Simulation summary

Crystal & Symmetry & System & Method & Remark & Surface energy per unit area [J/m^2] & experimental value \\
\hline
hexagonal WMo$_2$C$_3$ & No. 187 & (11-20) surface plane, 4.3 Å thick film & r2SCAN meta-GGA & - & 3.75 & - \\
Heusler MnRh$_2$Sn & - & (110) surface plane, 4.4 Å thick film & r2SCAN meta-GGA & doubtful: it includes the strain energy of another functional's geometry & 1.57 & - \\
trigonal Pb$_3$SSe$_2$ & No. 164 & (11-20) surface plane, 4.3 Å thick film & r2SCAN meta-GGA & doubtful: it includes the strain energy of another functional's geometry & 0.24 & - \\
rhombohedral FePdSi$_4$ & No. 166 & (11-20) surface plane, 7.5 Å thick film & r2SCAN+rVV10 & doubtful: it includes the strain energy of another functional's geometry & 1.78 & - \\
alpha-GeTe & - & (11-20) surface plane, 8.3 Å thick film & PW91 & doubtful: it includes the strain energy of another functional's geometry & 0.18 & - \\
trigonal LiFeSSe & No. 156 & (11-20) surface plane, 7.0 Å thick film & DFT-LDA & doubtful & 0.21 & - \\
cubic Mn & No. 225 & (111) surface plane, 14.2 Å thick film & MEAM (force field) & - & 1.33 & - \\
In & I4/mmm & (001) surface, 11.4 Å film & PW91 & doubtful: it includes the strain energy of another functional's geometry & 0.40 & In (I4/mmm): mean surface energy 0.674 J/m² (high temperature, near melting point) \\
tetragonal Mg$_2$SnSiN$_4$ & No. 82 & (100) surface plane, 11.8 Å thick film & PET-OMat-S (machine-learned potential) & - & 2.65 & - \\
monoclinic TaW$_2$Si$_6$ & No. 12 & (100) surface plane, 15.8 Å thick film & GGA-PBEsol & - & 2.59 & - \\
tetragonal BaClBr & No. 129 & (100) surface plane, 4.9 Å thick film & rev-vdW-DF2 & doubtful: it includes the strain energy of another functional's geometry & 0.23 & - \\
B8 MgTe & - & (10-10) surface plane, 10.9 Å thick film & SevenNet-l3i5 (machine-learned potential) & - & 0.30 & - \\
Cu & Fm-3m & (001) surface, 8.9 Å film & WC & doubtful: it includes the strain energy of another functional's geometry & 1.80 & Cu (Fm-3m): mean surface energy 1.78 J/m² \\
rhombohedral ordered SnS$_{0.5}$Se$_{0.5}$ & No. 166 & (11-20) surface plane, 8.4 Å thick film & GGA-PBE & - & 0.13 & - \\
trigonal Si$_2$CGe & No. 156 & (11-20) surface plane, 5.2 Å thick film & rev-vdW-DF2 & doubtful: it includes the strain energy of another functional's geometry & 1.23 & - \\
orthorhombic Ta$_3$CN$_2$ & No. 38 & (010) surface plane, 13.7 Å thick film & GGA-PBEsol & - & 3.49 & - \\